Computed values

Within DFT (r2SCAN), Rb2NaLiTe2 (P-4m2) is found to have a density of 3.58 g/cm³, an energy above competing phases of 17 meV/atom and a cohesive energy of 2.67 eV/atom.

tetragonal AuCl6FeRb2 (I4/mmm) was studied in r²SCAN+rVV10, where its density equals 4.05 g/cm³, its energy above competing phases equals 62 meV/atom and its cohesive energy equals 3.28 eV/atom.

rhombohedral CaI3Li (R3c) was studied in r²SCAN+rVV10, where its density equals 4.06 g/cm³, its energy above competing phases equals 25 meV/atom and its cohesive energy equals 3.27 eV/atom.

Within DFT (r2SCAN), Tb2Ir2CuZn (C2/m) is found to have a density of 13.25 g/cm³ and a states at Fermi level of 0.506 per eV per atom.

Within DFT (r2SCAN), YB3O6 (C2) (no spin) is found to have a density of 3.05 g/cm³ and a cohesive energy of 6.90 eV/atom.

Within r²SCAN+rVV10, gamma-indium(II) selenide is found to have a density of 5.47 g/cm³, an energy above competing phases of -42 meV/atom and a cohesive energy of 3.33 eV/atom. Experiment gives it a density of 5.59 g/cm³ (rhombohedral).

Cr2MnFeP4 (Cc) was studied in DFT (r2SCAN), where its density equals 5.63 g/cm³, its cohesive energy equals 4.05 eV/atom and its states at Fermi level equals 0.385 per eV per atom.

rhombohedral Al2EuLaO6 (R32) was studied in DFT (PBE), where its density equals 6.70 g/cm³, its energy above competing phases equals 13 meV/atom, its cohesive energy equals 6.28 eV/atom and its states at Fermi level equals 0.53 per eV per atom.

Within DFT (r2SCAN), hexagonal GdSi2 (gadolinium disilicide) (P6/mmm) is found to have a density of 6.11 g/cm³, an energy above competing phases of 39 meV/atom, a cohesive energy of 5.03 eV/atom and a states at Fermi level of 0.34 per eV per atom. Experimentally, GdSi2 (phase not stated) has a density of 6.43 g/cm³.

Within DFT (r2SCAN), orthorhombic AuNbO4Tl2 (Amm2) is found to have a density of 9.57 g/cm³, an energy above competing phases of 43 meV/atom and a cohesive energy of 4.77 eV/atom.

Within DFT (r2SCAN), monoclinic SrB2O4 (strontium metaborate) (P2_1/c) is found to have a density of 4.08 g/cm³, an energy above competing phases of -13 meV/atom and a cohesive energy of 6.57 eV/atom.

BiNbO3Se (P21/m) was studied in DFT (PBE), where its density equals 5.90 g/cm³, its energy above competing phases equals 69 meV/atom and its cohesive energy equals 5.37 eV/atom.

Within r²SCAN+rVV10, cubic Cl6GaRb2Sc (Fm-3m) is found to have a density of 2.81 g/cm³, an energy above competing phases of 84 meV/atom and a cohesive energy of 3.78 eV/atom.

Within r²SCAN+rVV10, KFe(SO4)2·H2O (P21/m) is found to have a density of 2.91 g/cm³, an energy above competing phases of -4 meV/atom and a cohesive energy of 4.43 eV/atom. Experimentally, KFe(SO4)2·H2O (P21/m) has a density of 2.84 g/cm³ (krausite, measured specific gravity).

cubic Cu4InY (F-43m) was studied in DFT (PBE), where its density equals 7.96 g/cm³, its energy above competing phases equals -29 meV/atom, its cohesive energy equals 3.72 eV/atom and its states at Fermi level equals 0.05 per eV per atom.

orthorhombic BaCl3Cs (Pnma) was studied in r²SCAN+rVV10, where its density equals 3.56 g/cm³ and its cohesive energy equals 4.11 eV/atom.